Simulation summary

| Crystal | Symmetry | Case | Functional | Remark | Isotropic ⁷³Ge hyperfine constant [MHz] | ⁷³Ge axial hyperfine parameter b (defined by A∥ = a + 2b) [MHz] |
|---|---|---|---|---|---|---|
| diamond-cubic Ge | Fd-3m | vacancy of Ge, at the measured lattice, charge -3, spin 1/2, about C1 symmetry, nucleus: Ge with 4 Ge at 2.46 to 2.54 Å, 5.57 Å from the atom with the most spin | PBEsol on HSE06 geometries | probably depends on the cell's size; sensitive to the k-mesh; rough, as it's sensitive to the k-mesh; the isotropic part lacks core polarization | -18.1 | -2.48 |
| rutile GeO2 | P42/mnm | vacancy of Ge, charge -1, spin 1/2, about Cs symmetry, nucleus: Ge with 6 O at 1.85 to 1.93 Å, 2.7 Å from the atom with the most spin | r2SCAN on HSE06 geometries | the state is in doubt; the isotropic part lacks core polarization | 6.77 | 0.13 |
| zinc-blende SiGe | F-43m | vacancy of Ge next to a vacancy of Si, an ordered alloy, charge -2, spin 1, about Cs symmetry, nucleus: Ge with 3 Si at 2.41 to 2.44 Å, 3.41 Å from the atom with the most spin | HSE | the isotropic part lacks core polarization | -115 | -5.30 |